Formula, Space group, Theory, Shear modulus G [GPa], Young's modulus E [GPa]
Y2IrAl8, P4/mmm, r2SCAN meta-GGA, 74, 176